{"compound": "hexagonal HfB2", "space_group": "P6/mmm, no. 191", "system": "dissolved Bi, rich limits set by the pure elements or spontaneous vacancies, ignoring other compounds", "method": "PBEsol on r2SCAN geometries", "remark": "the same calculation in r2SCAN missed its lab check; may not be converged with the cell's size; this route is in doubt", "equilibrium activation energy for diffusion by the Hf vacancy mechanism, relative to its most stable site (Hf-rich limit) [eV]": 10.61, "equilibrium Ea for Hf-vacancy-assisted diffusion from the ground-state site, B-rich [eV]": 7.38}
{"compound": "cubic HfN", "space_group": "Fm-3m, no. 225", "system": "dissolved Ir, rich limits set by the pure elements or spontaneous vacancies, ignoring other compounds", "method": "PBEsol on r2SCAN geometries", "remark": "the same calculation in r2SCAN missed its lab check", "equilibrium activation energy for diffusion by the Hf vacancy mechanism, relative to its most stable site (Hf-rich limit) [eV]": 6.21, "equilibrium Ea for N-vacancy-assisted diffusion from the ground-state site, Hf-rich [eV]": 3.38, "equilibrium Ea for Hf-vacancy-assisted diffusion from the ground-state site, N-rich [eV]": 2.79, "equilibrium activation energy for diffusion by the N vacancy mechanism, relative to its most stable site (N-rich limit) [eV]": 7.55}